Within r²SCAN+rVV10, ZrTiSe$_{4}$ (space group P2/m, #10) is found to have a mean Zr Bader volume of 13.1 Å^3, a mean Ti Bader volume of 9.7 Å^3 and a mean Se Bader volume of 30.1 Å^3.

Zr$_{2}$Ni$_{9}$Cu (space group P4/mmm, #123) was studied in DFT-r2SCAN, where its ΔH$_{f}$ equals -0.24 eV/atom.